Calculated properties

When NaPb₂LaSe₄ (Imma, No. 74) (temperature: 600, bands: hse06, carriers: holes, doping: 19) is calculated with r²SCAN's bands fitted to HSE06's (with spin-orbit coupling), the band gap of the bands used, in HSE06 with spin-orbit coupling is 1.09 eV.
We ran r²SCAN's bands fitted to HSE06's (with spin-orbit coupling) on YAuTe₂ (P3m1, No. 156) (temperature: 900, bands: hse06, carriers: holes, doping: 19) and found that its band gap of the bands used, in HSE06 with spin-orbit coupling is 1.00 eV.
When ZnInSbTe (Pca2₁, No. 29) (temperature: 600, bands: hse06, carriers: holes, doping: 19) is calculated with r²SCAN's bands fitted to HSE06's (with spin-orbit coupling), the band gap of the bands used, in HSE06 with spin-orbit coupling is 0.93 eV.
When NbCoSn (F-43m, No. 216) (temperature: 300, bands: hse06, carriers: holes, doping: 19) is calculated with r²SCAN's bands fitted to HSE06's (with spin-orbit coupling), the band gap of the bands used, in HSE06 with spin-orbit coupling is 1.41 eV.
When Tl₄Si₂Te₅Se (P-1, No. 2) is calculated with r²SCAN's bands fitted to HSE06's (with spin-orbit coupling), the band gap of the bands used, in HSE06 with spin-orbit coupling is 0.85 eV.
We ran r²SCAN's bands fitted to HSE06's (with spin-orbit coupling) on BaPo (P6₃/mmc, No. 194) (temperature: 900, bands: hse06, carriers: electrons, doping: 19) and found that its band gap of the bands used, in HSE06 with spin-orbit coupling is 1.33 eV.
We ran r²SCAN's bands fitted to HSE06's (with spin-orbit coupling) on CuSeCl₅ (C2, No. 5) (temperature: 300, bands: hse06, carriers: electrons, doping: 19) and found that its band gap of the bands used, in HSE06 with spin-orbit coupling is 1.18 eV.
We ran r²SCAN's bands fitted to HSE06's (with spin-orbit coupling) on Ag₃TaSe₄ (P-43m, No. 215) (temperature: 900, bands: hse06, carriers: electrons, doping: 19) and found that its band gap of the bands used, in HSE06 with spin-orbit coupling is 2.45 eV.
When LiTaSe₂ (R-3m, No. 166) (temperature: 300, bands: hse06, carriers: holes, doping: 19) is calculated with r²SCAN's bands fitted to HSE06's (with spin-orbit coupling), the band gap of the bands used, in HSE06 with spin-orbit coupling is 1.04 eV.
We ran r²SCAN's bands fitted to HSE06's (with spin-orbit coupling) on ZrAt₂ (P6₃/mmc, No. 194) (temperature: 600, bands: hse06, carriers: electrons, doping: 19) and found that its band gap of the bands used, in HSE06 with spin-orbit coupling is 0.54 eV.
When ZrBr₂ (P6₃/mmc, No. 194) (temperature: 900, bands: hse06, carriers: holes, doping: 19) is calculated with r²SCAN's bands fitted to HSE06's (with spin-orbit coupling), the band gap of the bands used, in HSE06 with spin-orbit coupling is 1.08 eV.
When HgIn₂Se₄ (P-42m, No. 111) (temperature: 600, bands: hse06, carriers: holes, doping: 19) is calculated with r²SCAN's bands fitted to HSE06's (with spin-orbit coupling), the band gap of the bands used, in HSE06 with spin-orbit coupling is 1.39 eV.
We ran r²SCAN's bands fitted to HSE06's (with spin-orbit coupling) on kesterite Cu₂ZnGeS₄ (I-4, No. 82) and found that its band gap of the bands used, in HSE06 with spin-orbit coupling is 1.91 eV.
We ran r²SCAN's bands fitted to HSE06's (with spin-orbit coupling) on SrNiO₃ (C2/m, No. 12) (temperature: 600, bands: hse06, carriers: electrons, doping: 19) and found that its band gap of the bands used, in HSE06 with spin-orbit coupling is 2.03 eV.
We ran r²SCAN's bands fitted to HSE06's (with spin-orbit coupling) on Cd₂Te₃O₈ (C2/c, No. 15) (temperature: 900, bands: hse06, carriers: holes, doping: 19) and found that its band gap of the bands used, in HSE06 with spin-orbit coupling is 4.69 eV.
When Ag2ZnGeS4 (I-42m) (temperature: 900, bands: hse06, carriers: holes, doping: 19) is calculated with r²SCAN's bands fitted to HSE06's (with spin-orbit coupling), the band gap of the bands used, in HSE06 with spin-orbit coupling is 1.71 eV.